Formula, Symmetry, Case, Method, Result, expt.
TaNi2Si2, "Fmmm, no. 69", -, r2SCAN meta-GGA, a 5.056 Å; b lattice parameter 5.058 Å; length of lattice vector c 9.894 Å; mass density 9.306 g/cc; average nearest-neighbor distance ⟨dNN⟩ 2.337 Å; average nearest-neighbor distance around Ta (CN = 16) 2.914 Å, -
ZnO, "P3m1, no. 156", "Al at the Zn position (site 4 of 5), 1 in 15", r2SCAN meta-GGA, "a 3.223 Å; length of lattice vector c 13.11 Å; doped-site bond distance d_avg, averaged over the 4 nearest neighbours 1.795 Å; lattice volume change on a per-atom basis -0.080 %", -
HoFe2B2, I4/mmm, -, DFT (PBEsol), a 3.554 Å; length of lattice vector c 9.195 Å; mass density 8.530 g/cc; average nearest-neighbor distance ⟨dNN⟩ 2.167 Å; minimum distance between any two atoms 1.989 Å, "a = 3.527, c = 9.425 Å (ThCr2Si2 type, 298 K)"
Pd3Ni7, C2/m, -, DFT (PBEsol), a 13.01 Å; b lattice parameter 3.619 Å; length of lattice vector c 5.100 Å, -
V9Mo2, C2/m, "Zr substituting for V (site 3 of 5), 11.1% Zr", r2SCAN meta-GGA, "a 12.49 Å; b lattice parameter 4.425 Å; length of lattice vector c 6.552 Å; doped-site bond distance d_avg, averaged over the 14 nearest neighbours 2.881 Å; lattice volume change on a per-atom basis 5.758 %", -
Au3Ag4Sn2, "C2/m, no. 12", -, r2SCAN meta-GGA, a 9.604 Å; b lattice parameter 4.182 Å; length of lattice vector c 8.970 Å, -
Ti11PbAl4O2, "P4mm, no. 99", middle pair, r2SCAN meta-GGA, a 8.455 Å; length of lattice vector c 7.849 Å; minimum distance between the two lead atoms 3.168 Å, -
ε-Fe, -, "substitutional Sn, 1 in 36", r2SCAN meta-GGA, "a 2.554 Å; length of lattice vector c 4.408 Å; doped-site bond distance d_avg, averaged over the 12 nearest neighbours 2.679 Å; lattice volume change on a per-atom basis 26.23 %", -